1. HfTiO4 (P21212), (010) surface, 10.1 Å film: DFT (PBEsol) electron affinity 3.93 eV